orthorhombic Sr2MnIF5 [Immm]
functional: DFT-HSE06
theoretical band gap Eg: 5.42 eV

hexagonal Ca3PtSi5 [P-62m]
functional: DFT-r2SCAN
V/N: 20.6 A^3/atom